Calculated properties

We ran r2SCAN on a learned potential's geometries on a single F atom inserted into amorphous Hf$_{41}$Si$_{11}$N$_{48}$ (mean of the model structures) (remark: a learned potential made the glass; too high, as those sites weren't relaxed in DFT) and found that its median excess energy of the other sites over the most stable one is 2.17 eV.